Within PET-MAD-S 1.6+D3(BJ) (machine-learned potential), Cs4K2Rb2Se3S (space group Fmm2) is found to have a bulk modulus of 16 GPa.

CsMg4As3 (space group P4/mmm) was studied in PBEsol, where its bulk modulus equals 29 GPa.

Within MACE-MPA-0 (machine-learned potential), cubic Mg2AuAs (space group Fm-3m, no. 225) is found to have a bulk modulus of 68 GPa.

InGa (space group P-6m2) was studied in PBEsol, where its bulk modulus equals 48 GPa.

triclinic BeAlGaTe3Se (space group P1, no. 1) was studied in PET-OMAD-S (machine-learned potential), where its bulk modulus equals 38 GPa.

Within PET-MAD-S 1.6 (machine-learned potential), rhombohedral Ag2TiCl6 (space group R-3, no. 148) is found to have a bulk modulus of 17 GPa.

rhombohedral RbTaN2 (space group R-3m, no. 166) was studied in SevenNet-0 (machine-learned potential), where its bulk modulus equals 139 GPa.

tetragonal CsRbCd2Bi2 (space group P4mm, no. 99) was studied in MACE-MPA-0 (machine-learned potential), where its bulk modulus equals 15 GPa.

Within PBEsol, Hf4CuZnN2 (space group P-6m2) is found to have a bulk modulus of 159 GPa.

Within PBEsol, tetragonal AgMgSn (space group I4mm, no. 107) is found to have a bulk modulus of 62 GPa.

LaSc2NO2 (space group P-3m1) was studied in PBEsol, where its bulk modulus equals 177 GPa.

La6MoS12 (space group R-3) was studied in PET-OMAD-S (machine-learned potential), where its bulk modulus equals 38 GPa.

Zr2Cu3In2 (space group R-3m) was studied in SevenNet-l3i5 (machine-learned potential), where its bulk modulus equals 87 GPa.

ZrPt7 (space group Fm-3m) was studied in MACE-MPA-0 (machine-learned potential), where its bulk modulus equals 231 GPa.

Within LDA, Al2CF2 (space group P-3m1) (remark: doubtful: the cell is unstable against strain in DFT) is found to have a bulk modulus of 80 GPa.

tetragonal HfTiMnIr (space group P4mm, no. 99) was studied in PBEsol, where its bulk modulus equals 215 GPa.

ScZrW4 (space group F-43m) was studied in PBEsol, where its bulk modulus equals 212 GPa.

orthorhombic Ba4PBr5 (space group Immm, no. 71) was studied in PBEsol, where its bulk modulus equals 22 GPa.

orthorhombic WRuCoNi (space group Pmmm, no. 47) was studied in PET-OMat-S (machine-learned potential), where its bulk modulus equals 255 GPa.

Ti4RhCu (space group Cmmm) was studied in MACE-MPA-0 (machine-learned potential), where its bulk modulus equals 166 GPa.

Sc3Ni2Zn (space group P4/mmm) was studied in MACE-MPA-0 (machine-learned potential), where its bulk modulus equals 89 GPa.

Within r2SCAN, monoclinic In6As2SeS3 (space group C2, no. 5) is found to have a bulk modulus of 65 GPa.

Within HSE06, tetragonal ordered Hf0.5Ti0.5Al (space group P4/mmm, no. 123) is found to have a bulk modulus of 116 GPa.

tetragonal RbLiMgTe2 (space group I-4m2, no. 119) was studied in PET-OMAD-S (machine-learned potential), where its bulk modulus equals 19 GPa.